DFT results

- Ni$_{2}$Cu$_{2}$Al$_{3}$ (I4mm): HSE06 hybrid DFT electronic density of states near the Fermi level (within about 0.2 eV) 0.242 states/eV per atom
- LuCu6S8 (Fm-3m): SevenNet-l3i5 (machine-learned potential) (remark: without LO-TO splitting) highest optical phonon frequency at Γ 293 cm^-1
- CsLaPb$_{2}$O$_{6}$ (P4/mmm): SevenNet-0 (machine-learned potential) bulk elastic modulus 104 GPa
- V$_{2}$MoO$_{8}$ (C2/m), at 8 GPa: r2SCAN meta-GGA (remark: doubtful: the gap is so narrow that the bands may be crossed or inverted) computed E$_{g}$ 0.10 eV
- Pd$_{5}$Pt$_{4}$ (C2/m), lattice fixed to that of Pd$_{5}$Au$_{4}$: r2SCAN meta-GGA average nearest-neighbor distance ⟨d$_{NN}$⟩ 2.810 Å, average nearest-neighbor distance at the 12-coordinate Pt site 2.834 Å
- Sr$_{3}$Zn$_{4}$Si$_{2}$ (C2/m): SCAN+rVV10 (remark: doubtful: it includes the strain energy of another functional's geometry) enthalpy of formation -0.38 eV atom⁻¹
- IrAl$_{3}$ (P6$_{3}$/mmc): rSCAN computed E$_{g}$ 0.00 eV
- HfWO$_{5}$ (C2/m), uniaxial [001] strain of +1%, laterally clamped: r2SCAN meta-GGA computed minimum vertical band gap 2.510 eV